First-principles data

Sc-W-Os compound Sc2WOs3 [P6_3/mmc, No. 194], (11-22) surface plane
functional: DFT (LDA)
vacuum work function: 4.42 eV

tungsten rhenium carbide W2ReC3 [R32, No. 155], (10-10) surface plane
functional: DFT (r2SCAN)
vacuum work function: 4.92 eV

Li-Ni-Pt compound Li2NiPt3 [P-62m, No. 189], (10-10) surface plane
functional: DFT (r2SCAN)
vacuum work function: 3.76 eV

tungsten iridium boride W2IrB6 [Cmcm, No. 63], (310) surface plane
functional: DFT (r2SCAN)
vacuum work function: 4.74 eV